Simulation summary

Formula; Space group; Method; Result
ZnInAl₃; Cm; DFT (r2SCAN); "density of states within about 0.2 eV of the Fermi level 0.391 states/eV per atom; shear modulus (Hill average) 8.16 GPa; Young's modulus (Hill average) 23.44 GPa; Poisson's ratio (Hill average) 0.437; longitudinal speed of sound in a polycrystal 4.017 km/s; transverse speed of sound in a polycrystal 1.346 km/s"
Ir3In; Pm-3m; r2SCAN+SOC; density of states within about 0.2 eV of the Fermi level 0.920 states/eV per atom